First-principles data

Compound, Functional, Remark, "Adatom adsorption energy, E_ads = E(slab+atom) − E(slab) − E(atom) [eV]"
a single Cu adatom on Ru(0001) with Ti in a quarter of its top layer, RPBE, the same calculation in r2SCAN+rVV10 missed its lab check on metal adatoms; the added element's arrangement is assumed, -3.000
single Ru adatom on the Cu(100) surface whose outermost layer is one-quarter Ge, RPBE, "the same calculation in r2SCAN+rVV10 missed its lab check on metal adatoms; the adatom is metastable, as it's lower once it enters or rearranges the surface; functionals disagree on its spin; the added element's arrangement is assumed", -3.369
isolated Ag_ad on pseudomorphic Ag_2ML/W(110), r2SCAN+rVV10, this method missed its lab check on metal adatoms; the added element's arrangement is assumed, -2.542
single Ru adatom on the Mo(110) surface whose outermost layer is one-quarter Pt, DFT (PBEsol), the same calculation in r2SCAN+rVV10 missed its lab check on metal adatoms; the added element's arrangement is assumed, -7.102